Calculated properties

cubic Si (space group #227), (100) cleavage with Bi replacing Si atoms at the fracture plane, bismuth sheet concentration 1.69/nm², equivalent to 1 in every 4 primitive planar cells, neutral supercell, split at an interlayer distance of 1.36 Å by PBEsol on rescaled r2SCAN geometries (remark: not checked against measurements; may be of another magnetic state) → change in the rigid work of separation per Bi atom (from the pure crystal's) -3.20 eV, peak traction (in rigid separation, estimated at r2SCAN's peak opening) 25.9 GPa, relative change in the peak traction (from the pure crystal's, estimated at r2SCAN's peak opening) -13.9 %